We ran r²SCAN + one-dimensional multiphonon theory with HSE06 coupling on ruthenium in an interstitial position (Ru(i)) in alpha-alumina in R-3c (overall spin moment 1 μB when the defect charge is +1, 2 μB when it is 0) (remark: the spin is unsure; from an extrapolated curve; near or past the s-wave limit, so it only shows fast capture; such values missed their lab check badly, and real capture can be far faster) and found that its direct MPE electron capture cross section at 300 K (initial charge +1) is 1.8e-13 cm².
When a vacancy of Hf in HfSiO4 in I41/amd (net spin 0 μB at charge -2 and 1 μB at charge -3) is calculated with r²SCAN + one-dimensional multiphonon theory with HSE06 coupling (remark: a lower electronic state was found; one charge is never the lowest (negative U); less sure for a partly filled level; the carrier changes its orbital on the way; one vibration describes it poorly; from an extrapolated curve; near or past the s-wave limit, so it only shows fast capture; such values missed their lab check badly, and real capture can be far faster), the direct multiphonon hole capture cross-section at 300 K, charge state -3 is 2.7e-13 cm².